Calculated properties

Q: What does DFT (r2SCAN) give for Mg2Sc6N(1 1 1) [Fm-3m, No. 225] (film thickness 10.4 Å)?
A: The electron work function is 4.06 eV.

Q: What does DFT (r2SCAN) give for a (001) film of Ir2RhAl8 (about 11 Å thick (on the ordered crystal's own axes), with Ti for the outermost Al) (remark: doubtful)?
A: The electron work function is 4.43 eV.

Task: estimate the DFT (PBEsol) result for the (110) surface of Y2PdGa [Fm-3m] (5.0 Å film).
Answer: electron work function 3.28 eV

Q: What does HISS give for the (010) surface of Pd3Au4Cu [C2/m] (10.0 Å film)?
A: The electron work function is 5.23 eV.

Q: What does r2SCAN+rVV10 give for YCoSi(1 0 0) [P4/nmm, No. 129] (film thickness 5.9 Å)?
A: The electron work function is 3.40 eV.

Q: What does DFT (LDA) give for the (100) surface of YCoGe2 [Cmcm] (4.1 Å film)?
A: The electron work function is 3.56 eV.

Q: What does DFT (LDA) give for PuPt2Si2(1 0 0) [P4/nmm, No. 129] (film thickness 4.2 Å) (remark: not the ground state)?
A: The electron work function is 4.53 eV.

Task: estimate the hybrid DFT (HSE06) result for ordered Ba0.5Ca0.5AgZn(11-20) [P-3m1, No. 164] (film thickness 4.7 Å).
Answer: electron work function 3.10 eV

Q: What does vdW-DF-cx give for LaNi2SnP(1 0 0) [P4/nmm, No. 129] (film thickness 8.5 Å)?
A: The electron work function is 3.71 eV.

Q: What does vdW-DF3-opt2 give for a 2D sheet of Nb3S4 [P-3m1, No. 164] (1 ML)?
A: The electron work function is 5.91 eV.

Task: estimate the mBEEF result for PtAg(1 1 0) [P4/nmm, No. 129] (film thickness 7.9 Å).
Answer: electron work function 4.91 eV

Task: estimate the DFT (PBEsol) result for a (010)-cut slab of ScZrZn3 (around 13 Å in thickness, indices relative to the ordered structure's axes, outermost Sc exchanged for Mg).
Answer: electron work function 3.71 eV

Task: estimate the r2SCAN+rVV10 result for the (110) surface of Mn2IrAl [F-43m] (6.2 Å film).
Answer: electron work function 4.64 eV

Task: estimate the hybrid DFT (HSE06) result for VSn2(11-20) [P6422, No. 181] (film thickness 11.3 Å) (remark: doubtful).
Answer: electron work function 3.97 eV

Q: What does vdW-DF2 give for MnFe7(1 0 0) [I4/mmm, No. 139] (film thickness 9.9 Å)?
A: The electron work function is 4.67 eV.

Q: What does DFT (PBEsol) give for the (11-20) surface of La2AuZnSi2 [P-6m2] (10.6 Å film)?
A: The electron work function is 3.71 eV.